Computed values

According to rev-vdW-DF2//r2SCAN+rVV10, the reaction C2H2(g) → C2H2* (addition to dangling bonds; one C atom bonds to each site) at two neighbouring atoms of a step's edge (bare Si and bare Si) on otherwise H-covered Si(001)-2×1 with unrebonded SB steps (4.73 nm² cell) (remark: r2SCAN+rVV10 missed its lab check on barriers; a spin crossing wasn't calculated) has an energy barrier measured from the adsorbed state of -0.08 eV, a ΔE$_{TS}$ with reactants at infinite separation as reference of -0.97 eV, a reverse barrier of 2.35 eV and a max(E$_j$ − E$_i$) over all states i and later states j of the reaction path of 0.00 eV.

At the ωB97M-V//r2SCAN+rVV10 level, the reaction O-Hf(C5H5)(NMe2)2* + NH3 → O-Hf(NH2)(NMe2)2* + CpH (co-reactant's ligand exchange; following O-H* + HfCp(NMe2)3 → O-Hf(C5H5)(NMe2)2* + HNMe2; the grafted Hf is bonded to one O of the surface) on α-cristobalite SiO2(101) with 4.9 single silanols per nm² (1.63 nm² cell) (remark: r2SCAN+rVV10 missed its lab check on barriers; a barrierless path may exist; a higher saddle may lie on the way) shows an energy barrier measured from the adsorbed state of 1.78 eV, a ΔE$_{TS}$ with reactants at infinite separation as reference of 1.12 eV, an E$_a$,rev (from adsorbed products) of 0.68 eV and an overall activation energy, largest rise from any state to a later one, with desorption included of 1.78 eV.